formula  symmetry  system  method  remark  result
iridium(IV) oxide  P4<sub>2</sub>/mnm, tetragonal  vacancy-assisted W migration, replacing iridium, with an iridium-site vacancy as its partner  PBEsol on r2SCAN geometries  the same calculation in r2SCAN missed its lab check; a lower path may be missing  extrinsic diffusion activation energy (fixed vacancy concentration) 3.52 eV
gaseous RhH(CO)2  -  name: dicarbonylhydridorhodium  ωB97X-D3(BJ)  -  Rh–H distance 1.518 Å; Rh–C distance (center to ligand) 1.913 Å; angle C-Rh-C 159 degrees; angle C-Rh-H 82 degrees